Simulation summary

r²SCAN predicts that SrMgSeTe [R3m] has a volume of 28.5 Å³ per atom.

r²SCAN gives TaNb5C3 [Cm] a volume of 14.0 Å³ per atom.